Simulation summary

At the LC-ωPBE-D3(BJ)/SMD//B3LYP-D4 level, hydrolysis of the Si–N bond in the silicon nitride cluster model SiF3-NHSiH3 by water in aqueous solution (1 further explicit water, in pure water, associative path) (remark: this method missed its lab check) shows a G(reactant complex) − G(separated reactants) at 25 °C of 18.7 kJ mol⁻¹, a Gibbs free energy of the first transition state (Si-O bond formation) relative to the separated reactants at 25 °C of 24.0 kJ mol⁻¹, a G(first intermediate, adduct) − G(separated reactants) at 25 °C of 12.7 kJ mol⁻¹, a G(TS2, 2 H transfers) − G(separated reactants) at 25 °C of 55.6 kJ mol⁻¹, a G(INT2, adduct) − G(separated reactants) at 25 °C of -21.1 kJ mol⁻¹ and a Gibbs free energy of the product complex relative to the separated reactants at 25 °C of -43.8 kJ mol⁻¹.
According to r2SCAN on HSE06 geometries, O on P's site next to S on P's site in zinc-blende GaP (F-43m) (charge +1, spin 1/2, about Cs symmetry, nucleus: S with 4 Ga at 2.42 to 2.46 Å, part of the defect, 2.46 Å from the atom with the most spin) (remark: this charge is never the stable one; the isotropic part lacks core polarization) has a ³³S Fermi contact hyperfine coupling of 27.8 MHz and a ³³S axial hyperfine coupling constant b (where A∥ = a + 2b) of 4.18 MHz.
According to r2SCAN, an O atom (bonded to 3 Ga; 2.94 Å from the defect) at interstitial H (charge -1; as a hydroxyl; nearest metals Zn at 2.4 Å, Ga at 2.5 Å, In at 2.6 Å, Zn at 2.7 Å and Zn at 2.7 Å) in amorphous multicomponent oxide with In, Ga and Zn cations in a mole ratio of 1:4:1 (remark: not checked against measurements; a learned potential made the glass; it may ionize in a larger cell; metals trap two of the electrons, and in HSE06 such forms are almost never as stable as charge +1; without the cell's charged background, about 0.2 eV higher per unit of positive charge; with the core hole its sign may differ) has an O 1s BE shift (initial state only) vs. mean O BE of the defect-free film of 0.69 eV and an O 1s BE shift (initial state only, same atom, defective minus pristine) of 0.82 eV.
According to ωB97X-D3(BJ), the encounter complex in the gas-phase protolytic reaction of TaBr5 with PH3 yielding Ta(PH2)Br4 and HBr (multiplicity: singlet) has a hydrogen–bromine distance for the bond that the reaction forms of 3.23 Å and a bond order (Mayer) of the H–Br bond formed on going from reactants to products of 0.00.
According to HSE06 ΔSCF, an N atom (bonded to 4 Ga at 1.94 to 2.06 Å; 2.3 Å from the defect's centre; 1.4 Å into the GaN from the interface at the Ga face (0001) of GaN) at interstitial H (charge -1; 2.7 Å into the GaN from the interface at the Ga face (0001) of GaN) in a stack of Al2O3 on (0001) GaN (remark: atoms' shifts narrowly missed their lab check; one small model of the interface; the glass has partly ordered) has a N 1s chemical shift relative to the same atom in the absence of the defect of -0.70 eV.
At the r2SCAN+rVV10 level, an O atom (in Br2HOTi; bonded to H and Ti, and to Ti of the surface) of the adsorbed product of the step O-TiBr3* + H2O → O-TiBr2(OH)* + HBr (earlier: TiBr4 binds at O-H and loses Br as HBr) on hydroxylated anatase TiO2(001) surface (4.7 terminal OH/nm²) (adsorption density 0.78 nm⁻²) (remark: the real surface's full reconstruction is left out; the product may have lower forms) shows an O–H bond length of 0.96 Å, an O–Ti bond length of 2.03 Å, an oxygen–titanium bond distance to the surface of 1.96 Å and a height above the topmost non-hydrogen atom of the adsorbate-free surface of 0.4 Å.
According to r2SCAN, a Ga atom (bonded to 5 O at 1.85 to 2.04 Å) in amorphous multicomponent oxide with In, Ga and Zn cations in a mole ratio of 1:3:6 (defect-free quenched configuration #8) (remark: such values missed their lab check; a learned potential made the glass) has a C_Q (e²qQ/h) of ⁷¹Ga of -18.7 MHz and an EFG asymmetry parameter η of 0.32.
According to r2SCAN on r2SCAN+rVV10 geometries, a C atom (in CH3AlCl; bonded to 3 H and Al) of the adsorbed product of the step O-H* + AlMe2Cl → O-AlMeCl* + CH4 on La2O3(0001) (hexagonal, hydroxylated, 10.0 OH/nm²) (adsorption density 0.83 nm⁻²) (remark: one of several forms of this termination; the surface is metastable, as it has a lower form; the product may have lower forms) has a Bader charge on C in the ground state of -0.68 e.
According to PBEsol, a Zn monomer on Pd(111) (remark: the same calculation in r2SCAN+rVV10 missed its lab check on barriers) has an Ea for hopping along the fast-diffusion direction of 0.129 eV.
At the r2SCAN+rVV10 with HSE06 band edges level, Ru on Al's site in Al2SbAs (P-4m2) (an ordered alloy) shows a no-phonon line energy for electron trapping by the defect in charge state +1 of 0.78 eV, a structural relaxation energy after a defect of charge +1 captures an electron of 0.16 eV, a mean energy of the phonons coupled to electron capture by a center of charge +1 of 27 meV, a lower-bound estimate of the Huang–Rhys parameter S for electron trapping in charge state +1 of 6.0, a classical barrier for electron capture by multiphonon emission at a center of charge +1 of 0.58 eV and a PL band width W(300 K) for electron capture by the +1 state of 0.23 eV.
At the HSE06 level, Mg on Ga's site next to Mn on Ga's site in wurtzite GaN (P63mc) (in its lowest form at each charge) (remark: not checked against measurements) shows a trace of the relaxation volume tensor for q = -1, EF at the VBM of 4.4 Å3, a relaxation volume in charge state -1 with the Fermi level at the conduction band minimum of -1.7 Å3, a ∂E^f/∂ε_biax, (001) plane, tensile ε > 0, q = -1, EF = VBM of -112 meV/%, a dE_f/dε for uniaxial stress ∥ [100] (ε > 0 in tension, q = -1, EF = E_VBM, min. over orientations) of -53 meV/% and a max. dE_f/dε over orientations (uniaxial stress ∥ [100], tensile ε > 0, q = -1, EF = E_VBM) of -30 meV/%.
According to r2SCAN, a Ga atom (bonded to 4 O; 3.07 Å from the defect) at interstitial H (charge +1; as a hydroxyl; nearest metals Zn at 2.5 Å, In at 2.7 Å, Zn at 2.7 Å, In at 2.8 Å and Ga at 3.1 Å) in amorphous multicomponent oxide with In, Ga and Zn cations in a mole ratio of 2:3:1 (remark: not checked against measurements; a learned potential made the glass; includes a lasting rearrangement of the glass; without the cell's charged background, about 0.2 eV higher per unit of positive charge; with the core hole its sign may differ) has a Ga 1s BE shift (initial state only) vs. mean Ga BE of the defect-free film of -0.11 eV and a Ga 1s BE shift (initial state only, same atom, defective minus pristine) of 0.06 eV.